Computed values

LDA gives CsCl-type InP a density of states within about 0.2 eV of the Fermi level of 0.575 states/eV per atom and a mean Fermi velocity of 9.405 10⁵ m/s.
rVV10 gives HfSnS4 (P-3m1) (on the lattice of HfTiS4) a shear modulus (Hill average) of 30.87 GPa, a Young's modulus (Hill average) of 79.18 GPa, an elastic constant C11 of 166.1 GPa, an elastic constant C12 of 47.71 GPa and an elastic constant C13 of 26.40 GPa.
HSE06+D3(BJ) predicts that monoclinic VNi2Te6 (C2/m, no. 12) (at 3 gigapascals) has a calculated band gap of 0.00 eV.
GGA-PBEsol gives Ba2ZnBi2 (Ibam) (+1.2% uniaxial strain along [010]) (remark: doubtful: the gap is so narrow that the bands may be crossed or inverted) a calculated band gap of 0.12 eV.
PET-MAD-S 1.6 (machine-learned potential) gives monoclinic TaNbW4 (C2/m, no. 12) a bulk modulus of 197 GPa.
r²SCAN predicts that Mg2GdLi (I4/mmm) has a longitudinal speed of sound in a polycrystal of 3.633 km/s, a transverse speed of sound in a polycrystal of 1.830 km/s and an elastic Debye temperature of 209.3 K.
PET-MAD-S 1.6 (machine-learned potential) gives Ti6SiC2 (P-6) a volume of 12.9 Å³/atom.
SOGGA gives trigonal Hf6PbAs2 (P3, no. 143) a density of states within about 0.4 eV of the Fermi level of 0.527 states/eV per atom.